- Zr5Ge3 [I4/mcm]: r2SCAN meta-GGA free-carrier plasma frequency 2.47 eV, √⟨v_F²⟩ 2.20 ×10⁵ m/s, bulk resistivity × electron mean free path 19.7 ×10⁻¹⁶ Ω m², minimum unscreened plasma frequency 1.72 eV, largest intraband plasma frequency 2.77 eV, ρλ along the most favorable axis 16.0 ×10⁻¹⁶ Ω m²
- KAgHgBr5 [C2/c]: r²SCAN+rVV10 free-carrier plasma frequency 1.36 eV, √⟨v_F²⟩ 3.21 ×10⁵ m/s, bulk resistivity × electron mean free path 88.7 ×10⁻¹⁶ Ω m², minimum unscreened plasma frequency 0.47 eV, largest intraband plasma frequency 1.91 eV, ρλ along the most favorable axis 47.7 ×10⁻¹⁶ Ω m²
- CaLa4Zn5 [P4/mmm]: r2SCAN meta-GGA free-carrier plasma frequency 3.65 eV, √⟨v_F²⟩ 4.13 ×10⁵ m/s, bulk resistivity × electron mean free path 17.7 ×10⁻¹⁶ Ω m², minimum unscreened plasma frequency 3.23 eV, largest intraband plasma frequency 3.84 eV, ρλ along the most favorable axis 15.5 ×10⁻¹⁶ Ω m²
- Ta2RhSe6 [C2/m]: r²SCAN+rVV10 free-carrier plasma frequency 2.48 eV, √⟨v_F²⟩ 4.31 ×10⁵ m/s, bulk resistivity × electron mean free path 36.6 ×10⁻¹⁶ Ω m², minimum unscreened plasma frequency 0.51 eV, largest intraband plasma frequency 4.14 eV, ρλ along the most favorable axis 13.6 ×10⁻¹⁶ Ω m²